a-In–Ga–Zn–O with cation ratio In:Ga:Zn = 3:2:1, O atom (bonded to 3 In and 1 Zn; 3.59 Å from the defect) at an O vacancy (charge +2; the missing O was bonded to 1 In, 1 Ga and 2 Zn; nearest metals In at 2.2 Å, Zn at 2.3 Å, Ga at 2.5 Å, Zn at 2.6 Å and In at 3.6 Å) by DFT-r2SCAN (remark: not checked against measurements; a learned potential made the glass; includes a lasting rearrangement of the glass; without the cell's charged background, about 0.2 eV higher per unit of positive charge; with the core hole its sign may differ) -> O 1s binding energy shift in the initial-state approximation, relative to the O mean in the pristine film 0.06 eV, ΔEB(O 1s, initial state) with respect to the same site in the defect-free cell 0.03 eV